Simulation summary

At the PBEsol level, Co-site Mn (Mn_{Co}) in Ca₂CoC₂N₂ [C2/c, No. 15] (substitution level 1/4) (remark: doubtful: it relaxed to a cell whose proportions differ from the given one's by over 8%) shows an energy of substitution of -0.57 eV.
At the PBEsol level, Bi substituting for Si in A15 Nb3Si [Pm-3n] (25% Bi) shows an electronic density of states near the Fermi level (within about 0.4 eV) of 1.001 states/eV per atom.